Computed values

crystal; space group; system; functional; remark; result
clean Si(001)-(2×1) surface; -; band of the Ge-H stretch of GeH bonded to three Si (one mode per cell) at the reacting site after the step H2O(g) → OH* + H* (at the two atoms of one dimer (bare Si and bare Ge)), lateral cell size 2.4 nm²; PBEsol; the product may have lower forms; ν̃_harm 2012 cm⁻¹
bare rhodium (111) substrate; -; "band of the symmetric Rh-C stretch of CH2 bonded to C and two Rh (mixed with the skeletal bend at CH2 bonded to C and two Rh; skeletal bend at Rh bonded to C and 9 Rh; one mode per cell) at the reacting site before the step Et* + H* → C2H6 (earlier: C2H6 dissociates at a bond to H), lateral cell size 1.0 nm²"; r2SCAN+rVV10; such values missed their lab check in r2SCAN+rVV10; "ν̃_harm 425 cm⁻¹; harmonic frequency of the deuterated isotopologue (D replacing H) 393 cm⁻¹"
4H-SiC; P63mc; B on Si's site next to C on Si's site, 4H polytype, charge 0, C1 symmetry, local vibrational mode: the highest of 5 found about its light atoms, mostly of atoms other than the defect's C and B, in a phonon gap; r2SCAN; "its lab check passed, but had no case like this; further local modes may be missing"; "ν_harm 711 cm⁻¹; harmonic wavenumber ν̃ with the defect's carbon-12 atom replaced by carbon-13 710 cm⁻¹; harmonic frequency with one ¹²C atom 1.68 Å from the defect's C replaced by ¹³C 703 cm⁻¹"
H/diamond(111) (one H on each outermost C); -; "band of the bend of CH bonded to three C (mixed with the motion of the slab's own bonds; 8 modes per cell) at the reacting site after the step C-H* + Hf(NMe2)4 → C-Hf(NMe2)3* + HNMe2, lateral cell size 0.9 nm²"; rev-vdW-DF2; the product may have lower forms; intensity-weighted harmonic frequency ΣI_iω_i/ΣI_i 1228 cm⁻¹